DFT results

MnFePd6 in #123
functional: SevenNet-l3i5 (machine-learned potential)
atomic volume: 14.9 Å³ per atom

B2NAs in #115, ε_[001] = -0.5%, uniaxial
functional: GFN1-xTB (tight binding)
atomic volume: 9.5 Å³ per atom